Computed values

rhombohedral BiZnF$_{6}$ (space group #148) by r2SCAN meta-GGA => D$_{calc}$ 5.24 g cm⁻³, E$_{compound}$ − E$_{competing}$ phases 36 meV atom⁻¹, atomization energy per atom 3.44 eV/atom, DOS at the Fermi level 0.27 per eV per atom
tetragonal LaZn$_{4}$ (space group #139) by GGA-PBE => bulk modulus B$_{0}$ 67 GPa
orthorhombic BaY$_{2}$S$_{4}$ (space group #63) by HSE06 hybrid DFT => computed E$_{gap}$ 2.2 eV
monoclinic LiBaGaN$_{2}$ (space group #14) by a learned potential, on a structure that the potential relaxed and DFT didn't => MLIP-relaxed volume (no DFT relaxation) 14.55 Å³/atom, formation energy from a machine-learning potential on its own relaxed structure without DFT relaxation -0.640 eV/atom, MLP-predicted formation energy with respect to competing phases for a structure relaxed by the MLP only, without DFT 43 meV atom⁻¹
hexagonal Ta$_{3}$Mo$_{2}$Ga$_{3}$C (space group #193) by GGA-PBE => E$_{form}$ -0.3 eV/atom
tetragonal ThHfO$_{4}$ (space group #88) by r2SCAN+rVV10 => volume per atom 13 Å³/atom
tetragonal lithium calcium germanate (space group #121) by AFQMC on cohesion (against r2SCAN) => AFQMC correction to the cohesive energy 0.00 eV/atom
trigonal Be$_{2}$MoSi$_{2}$N$_{5}$ (space group #156) by r2SCAN meta-GGA => volume per atom 9 Å³/atom
tetragonal CaMnRuSi$_{2}$ (space group #129) by r2SCAN meta-GGA => D$_{calc}$ 4.82 g cm⁻³, atomization energy per atom 4.82 eV/atom, DOS at the Fermi level 0.35 per eV per atom
rhombohedral GdYIr$_{3}$Ga (space group #160) by GGA-PBE => volume per atom 18 Å³/atom
rhombohedral InSeF (space group #160) by r2SCAN+rVV10 => D$_{calc}$ 6.25 g cm⁻³, E$_{compound}$ − E$_{competing}$ phases 107 meV atom⁻¹, atomization energy per atom 3.61 eV/atom
tetragonal KAgMoS$_{4}$ (space group #82) by r2SCAN meta-GGA => computed E$_{gap}$ 1.4 eV